Calculated properties

rhombohedral Mg1 P2 Rb4 in R$\bar{3}$m
functional: PBEsol
B$_{0}$: 15 GPa

orthorhombic Al9 Ta1 Ti2 in Fmmm
functional: EAM (force field)
remark: doubtful: it relaxed to a cell whose proportions differ from the given one's by over 8%
B$_{0}$: 81 GPa

cubic Au1 Ca1 In1 La1 in F$\bar{4}$3m
functional: PBEsol
B$_{0}$: 57 GPa

Rb2Pb2S3 in C2/m
functional: HISS
B$_{0}$: 15 GPa

tetragonal Al1 Mo2 Ti3 in P4/mmm
functional: EAM (force field)
remark: doubtful: it relaxed to a cell whose proportions differ from the given one's by over 8%
B$_{0}$: 129 GPa

rhombohedral Mo4 Nb1 in R$\bar{3}$m
functional: PET-OMat-S (machine-learned potential)
B$_{0}$: 234 GPa

tetragonal Ag2 Ni1 Sn1 Te4 in I$\bar{4}$2m
functional: SevenNet-l3i5 (machine-learned potential)
B$_{0}$: 47 GPa

tetragonal ordered Sr$_{0.75}$Ca$_{0.25}$RuP in I4mm
functional: PBEsol
B$_{0}$: 43 GPa

Cu3VS2Te2 in Cmm2
functional: PET-OMAD-S (machine-learned potential)
B$_{0}$: 41 GPa

monoclinic ordered In$_{0.25}$Al$_{0.25}$Ga$_{0.5}$As$_{0.25}$Sb$_{0.75}$ in Pm
functional: PBEsol
B$_{0}$: 52 GPa

orthorhombic Ir2 La2 Zn1 in Immm
functional: PBEsol
B$_{0}$: 114 GPa

trigonal Cd3 S1 Se1 Te1 in P3m1
functional: PBEsol
B$_{0}$: 69 GPa

Rb2Cs2Zn4AsP3 in Cm
functional: PBEsol
B$_{0}$: 38 GPa

Ca2V2O7 in C2/m
functional: r2SCAN
B$_{0}$: 80 GPa

SnPbGe2Si8 in P1
functional: PBEsol
remark: doubtful: it relaxed to a cell whose proportions differ from the given one's by over 8%
B$_{0}$: 75 GPa

tetragonal Ca1 Ni1 Pb1 in P4/nmm
functional: WC
B$_{0}$: 64 GPa

Sc2Ru3Pt in R-3m
functional: HSE06
B$_{0}$: 205 GPa

rhombohedral ordered Sn$_{1.5}$Si$_{1.5}$N$_{4}$ in R$\bar{3}$m
functional: HISS+SOC
B$_{0}$: 272 GPa

trigonal Hg1 Mg3 S6 Zn2 in P3m1
functional: PBEsol
B$_{0}$: 63 GPa

orthorhombic Cs2 H1 I1 Rb2 Te1 in Imm2
functional: PET-MAD-S 1.6+D3(BJ) (machine-learned potential)
B$_{0}$: 12 GPa

tetragonal Al1 Ge1 Re1 in P4/nmm
functional: PET-OMAD-S (machine-learned potential)
B$_{0}$: 190 GPa

trigonal Ba1 H1 Sb1 Zn1 in P3m1
functional: PBEsol
B$_{0}$: 47 GPa

monoclinic Cs1 Na2 Sc3 Se6 in Cm
functional: PBEsol
B$_{0}$: 43 GPa

hexagonal Ge1 Pd1 Zr1 in P$\bar{6}$m2
functional: PBEsol
B$_{0}$: 159 GPa